The (20-21) surface of Mg2In [P-62m] was studied in r²SCAN, where its surface energy γ equals 0.67 J/m².
SnTe [Pnma, no. 62] (treated as non-magnetic) was studied in r2SCAN+rVV10, where its calculated electronic band gap equals 0.51 eV. Measurements on SnTe (NaCl type, Fm-3m) find a band gap of 0.3 eV.
Within r²SCAN, Zr6MnBi2 [P-62m, no. 189] is found to have a largest local moment of 3.02 μB, a spontaneous magnetization of 0.00 T, an abs((N_↑ − N_↓)/(N_↑ + N_↓)) at E_F of 0.00 % and a FM stabilisation energy against the most favourable competing order of -15 meV per magnetic atom.
MoCoP(210) surface [Pnma, no. 62] was studied in r²SCAN, where its E_vac − E_F equals 4.61 eV.
Within r2SCAN0, zinc-blende GeSi [F-43m] is found to have an E_form of 0.01 eV atom⁻¹.
Within r²SCAN, NaAlPH(0001) surface [P3m1, no. 156] (remark: may be polar) is found to have a surface energy γ of 1.18 J/m².
Within r²SCAN, CrMoO4(112) surface [Cmmm, no. 65] is found to have a surface energy γ of 1.37 J/m².
La3Th3Si4 [Amm2, no. 38] was studied in r²SCAN, where its mean atomic volume equals 26.7 A^3/atom.
Y4CoTe [Pnma, no. 62] was studied in r²SCAN, where its magnetization M equals 0.00 μB per atom.
Fe2Co13 [P-1, no. 2] was studied in r²SCAN, where its bulk modulus equals 205 GPa.
BaRhSn [Pnma, no. 62] was studied in r²SCAN, where its E_form equals -0.57 eV atom⁻¹.
Within r²SCAN, NaCaP(20-21) surface [P-62m, no. 189] is found to have a surface energy γ of 0.75 J/m².
RbHgSb [P63/mmc, no. 194] was studied in the relaxation of a second structure type (r2SCAN+rVV10), where its DFT energy gap in the C1_b (MgAgAs-type) structure equals 0.00 eV.
Ca5Al2 [R-3m, no. 166] was studied in r²SCAN, where its mass per unit volume equals 1.88 g/cm³, its energy relative to competing phases equals 26 meV/atom, its cohesive energy E_c equals 2.68 eV atom⁻¹ and its density of states at the Fermi energy equals 0.27 per eV per atom.
BaZnOS [Cmcm] was studied in AFQMC on cohesion (against r2SCAN), where its AFQMC correction to the cohesive energy equals -0.05 eV atom⁻¹.
Within r²SCAN, MgNiGe(101) surface [Pnma, no. 62] (treated as non-magnetic) is found to have a surface energy γ of 1.05 J/m².
LaBi3S6 [P21/m, no. 11] was studied in r2SCAN+rVV10, where its magnetization M equals 0.00 μB per atom.
Within the RPA on a reaction (on r2SCAN's orbitals), SrGa2Te4 [Cccm] is found to have a ΔE_RPA for decomposition releasing Te(s) of 0.45 eV per Te atom.
Y2Se3(012) surface [Fddd, no. 70] was studied in r2SCAN+rVV10, where its surface energy γ equals 0.74 J/m².
Li3Fe(BO3)2 [P21/c, no. 14] was studied in r2SCAN+U, where its mean atomic volume equals 9.1 A^3/atom.
hexagonal perovskite CsMgCl3 was studied in r²SCAN, where its E_form equals -2.28 eV atom⁻¹.
SrLa2O4 [Fd-3m, no. 227] was studied in HSE, where its mean atomic volume equals 19.5 A^3/atom.
Within r²SCAN, ScAlCO [P63mc, no. 186] is found to have a shear modulus of elasticity of 128 GPa and a Young's modulus of 312 GPa.
Within HSE, Mn2GeS4 [Pnma, no. 62] is found to have a calculated direct gap E_g^dir of 2.20 eV.